Task: estimate the r²SCAN result for a Co(Hf) center in amorphous Hf₃₃.₃₃O₆₆.₆₇ (at.%) (mean over sites, Fermi level at the valence band's top, against fcc Co and hcp Hf) (remark: the same calculation in HSE06 failed its lab check; a learned potential made the glass).
Answer: ΔHf of the defect, charge state -1 9.93 eV, ΔHf of the defect, charge state -2 11.63 eV and ΔHf of the defect, charge state -3 15.55 eV

Task: estimate the r²SCAN result for interstitial Ni in amorphous Y2O3 (mean over sites, Fermi level at the valence band's top, against fcc Ni) (remark: the same calculation in HSE06 failed its lab check; a learned potential made the glass).
Answer: ΔHf of the defect, charge state +4 -2.81 eV

Q: What does r²SCAN give for a F(N) center in amorphous Si₄₀N₄₀O₂₀ (at.%) (mean over sites, Fermi level at the valence band's top, against F2 molecules and N2 molecules) (remark: the same calculation in HSE06 failed its lab check in oxides; a learned potential made the glass; a lower structure may be missing)?
A: The ΔHf of the defect, charge state +2 is -2.64 eV, the ΔHf of the defect, charge state +1 is -1.34 eV and the ΔHf of the defect, charge state 0 is -0.50 eV.

Task: estimate the r²SCAN result for a Cr(Mg) center in amorphous Al₂₈.₅₇Mg₁₄.₂₉O₅₇.₁₄ (at.%) (mean over sites, Fermi level at the valence band's top, against bcc Cr and hcp Mg) (remark: the same calculation in HSE06 failed its lab check; a learned potential made the glass).
Answer: ΔHf of the defect, charge state +3 0.45 eV, ΔHf of the defect, charge state +2 -0.15 eV, ΔHf of the defect, charge state +1 0.34 eV, ΔHf of the defect, charge state 0 2.63 eV and ΔHf of the defect, charge state -1 6.89 eV